Simulation summary

| compound | case | method | remark | harmonic wavenumber [cm-1] |
|---|---|---|---|---|
| low-cristobalite SiO2(101) (single-silanol coverage: 4.9 nm⁻²) | band of the Mo-Cl stretch of Cl bonded to Mo (one mode per cell) at the reacting site before the step O-MoCl3(OH)* + H2O → O-MoCl2(OH)2* + HCl (earlier: MoCl5 binds at O-H and loses Cl as HCl, then H2O replaces the grafted group's Cl with OH, releasing HCl), A_cell = 1.6 nm² | rev-vdW-DF2 | such values missed their lab check in r2SCAN+rVV10; less sure, as it couples to atoms that were held | 401 |